At the r²SCAN level, HfTe2(001) [Fd-3m, no. 227] (5.6 Å film) shows a mean distance to the nearest neighbour of 2.768 Å, a distance between the film's outermost nuclei of 3.395 Å and a shortest distance between two atoms of 2.767 Å.
According to GGA-PBE, BiSbO4(010) [Cmmm, no. 65] (14.9 Å film) has a mean distance to the nearest neighbour of 2.068 Å, a distance between the film's outermost nuclei of 13.36 Å and a shortest distance between two atoms of 1.977 Å.